r2SCAN gives an In atom (bonded to 5 O; 3.83 Å from the defect) at an O vacancy (charge +2; the missing O was bonded to 2 In and 1 Ga; nearest metals In at 2.0 Å, In at 2.2 Å, Ga at 2.3 Å, In at 3.6 Å and Zn at 3.8 Å) in amorphous In-Ga-Zn-O (In:Ga:Zn = 10:1:1) (remark: not checked against measurements; a learned potential made the glass; includes a lasting rearrangement of the glass; without the cell's charged background, about 0.2 eV higher per unit of positive charge; with the core hole its sign may differ) an initial-state In 1s binding-energy shift (relative to its element's mean in the defect-free film) of 0.33 eV and an initial-state In 1s binding-energy shift (relative to the same atom without the defect) of 0.13 eV.

r2SCAN predicts that a Ga atom (with a share of the trapped electrons; neighbours O at 1.86, 1.91 and 1.91 Å; nearest metal Ga at 2.57 Å; 1.65 Å from the defect) at an O vacancy (charge 0; the missing O was bonded to 2 Ga and 1 Zn; nearest metals Ga at 1.4 Å, Ga at 1.7 Å, Zn at 2.0 Å, Zn at 3.0 Å and In at 3.2 Å) in amorphous In-Ga-Zn oxide (In:Ga:Zn = 2:1:2) (remark: a learned potential made the glass) has a gain of s electrons in the atom's sphere (relative to the same atom without the defect) of 0.06.

PBEsol gives an interstitial Li atom (Li(i)) in InP (charge state +1) a distance from Li to P (the 4 nearest P) of 2.55 Å, a stretching force constant between Li and P (the 4 nearest P) of 1.1 eV/Å², a distance from Li to In (the 6 nearest In) of 3.04 Å and a stretching force constant between Li and In (the 6 nearest In) of 0.9 eV/Å².

r2SCAN + spin-orbit coupling + Boltzmann transport with a constant mean free path gives TlCu2Se2 in I4/mmm (cell and coordinates from the r²SCAN meta-GGA) (remark: the same calculation in r2SCAN missed its lab check; so anisotropic that a polycrystal's value can lie far from the mean) an ordinary weak-field Hall coefficient at 295 K (negative if electron-like) (field along a) of 2.19 ×10⁻¹⁰ m³/C, an ordinary weak-field Hall coefficient at 295 K (negative if electron-like) (field along c) of 3.73 ×10⁻¹⁰ m³/C and an ordinary weak-field Hall coefficient at 295 K (negative if electron-like) (averaged over directions) of 2.70 ×10⁻¹⁰ m³/C.

r2SCAN + harmonic transition-state theory gives a Si dangling bond (backed by two O and one Si) near the interface of SiO2 on Si0.75Ge0.25(110) strained to Si (1.4 Å into the amorphous SiO2 from interface 1, total charge 0, reaction: Si• + H2 → Si-H + H) (remark: one path at one site in one model; the released atom ends up bonded, not free; only H's modes are counted; no tunnelling; the same calculation in HSE06 missed its lab check) a kinetic isotope effect on the forward rate, hydrogen over deuterium (at 125 °C) of 4.2, a kinetic isotope effect on the forward rate, hydrogen over deuterium (at 400 °C) of 2.8, a kinetic isotope effect on the reverse rate, hydrogen over deuterium (at 125 °C) of 2.9 and a kinetic isotope effect on the reverse rate, hydrogen over deuterium (at 400 °C) of 1.9.

HISS predicts that Sn_Ga + H near the interface of amorphous SiO2 on amorphous InGaZnO4 (a-InGaZnO4 side of interface 1, d = 6.3 Å) (remark: one site in one model; an unsure charge correction; not checked against measurements) has a passivation reaction energy (negative if exothermic) exchanging atoms with H2 molecules (Fermi level at mid-gap of amorphous InGaZnO4) of -1.87 eV.

rev-vdW-DF2//r2SCAN+rVV10 predicts that the reaction GeH2* → Ge* + H2(g) (elimination from an adsorbed fragment; the group's H leaves with one of its own H atoms) bridging neighbouring atoms of two dimers in one row (Ge and Ge) on otherwise bare Si(001)-2×1 with a single-atomic-layer Ge termination (periodic surface cell, 2.36 nm²) (remark: not checked against measurements; other bonds change too; the surface rearranged as it relaxed) has an activation barrier of 1.03 eV and a reverse barrier (from the adsorbed products) of 1.05 eV.

transition-state theory on rev-vdW-DF2//r2SCAN+rVV10 gives the reaction Mo(PhEt)2 → Mo(PhEt)* + PhEt* (Mo(PhEt)2 = bis(ethylbenzene)molybdenum) at a full inhibitor layer of 3-hexyne (bound by hexyne → C6H9* + ½ H2; 3.3 per nm²) on bare Mo(110) (1.54 nm² cell, gas at 10 Pa) (remark: not checked against measurements; a surface atom is drawn up, over an unknown barrier; from a constrained structure, not a true saddle; its electronic state is in doubt; the inhibitors move aside, over an unknown barrier; with estimated vibrations) a log10 of the rate constant of the reaction from the adsorbed state in s⁻¹ (250 °C) of -69.6.